We ran DFT (LDA) on the (010) surface plane of orthorhombic WSiGe (Cmmm) (4.0 Å film) and found that its electronic density of states near the Fermi level (within about 0.2 eV) is 1.005 states/eV per atom.
When the (11$\bar{2}$0) surface plane of AlB2-type vanadium diboride (6.0 Å film) is calculated with DFT (LDA), the electronic density of states near the Fermi level (within about 0.2 eV) is 0.354 states/eV per atom.
We ran PBE+D4 on hexagonal gallium telluride and found that its electronic density of states near the Fermi level (within about 0.2 eV) is 0.016 states/eV per atom.
When the (0001) surface of Au2Cu (P-3m1) (13.2 Å film) is calculated with LDA (VWN) (remark: doubtful: the k-mesh, or the interpolation on it, may be too coarse), the electronic density of states near the Fermi level (within about 0.2 eV) is 0.290 states/eV per atom.
When a sheet of Ta2ZnS4 (P-3m1) (2 layers) is calculated with PBE+D3(BJ) (remark: doubtful), the electronic density of states near the Fermi level (within about 0.2 eV) is 0.112 states/eV per atom.
We ran DFT (r2SCAN) on a (100)-cut slab of iron carbide (about 8 Å thick) and found that its electronic density of states near the Fermi level (within about 0.2 eV) is 0.602 states/eV per atom, its spin polarization around the Fermi energy is -51.10 % and its largest on-site spin moment is 2.894 μ_B.
When the (100) surface of Hf2VC3 (C2/m) (20.3 Å film) is calculated with DFT-PBE, the electronic density of states near the Fermi level (within about 0.2 eV) is 0.350 states/eV per atom.
We ran optB88-vdW on the (100) surface plane of orthorhombic ordered NiGe$_{0.5}$Si$_{0.5}$ (Pmn2$_{1}$) (5.1 Å film) and found that its electronic density of states near the Fermi level (within about 0.2 eV) is 0.520 states/eV per atom.
We ran DFT (LDA) on rhombohedral CuScAsCl (R3m) and found that its electronic density of states near the Fermi level (within about 0.2 eV) is 0.870 states/eV per atom, its mean Fermi velocity ⟨v$_{F}$⟩ is 2.680 10⁵ m/s and its largest on-site spin moment is 0.000 μ_B.
We ran DFT (LDA) on the (100) surface plane of orthorhombic ordered CrAs$_{0.5}$Sb$_{0.5}$ (Pmn2$_{1}$) (7.3 Å film) and found that its electronic density of states near the Fermi level (within about 0.2 eV) is 0.695 states/eV per atom, its spin polarization around the Fermi energy is 47.46 % and its largest on-site spin moment is 3.489 μ_B.
When the (100) surface plane of tetragonal indium bismuthide (P4/nmm) (14.9 Å film) is calculated with DFT-PBEsol, the electronic density of states near the Fermi level (within about 0.2 eV) is 0.432 states/eV per atom.
We ran DFT (r2SCAN) on tetragonal tin antimonide (I$\bar{4}$m2) and found that its electronic density of states near the Fermi level (within about 0.2 eV) is 0.485 states/eV per atom.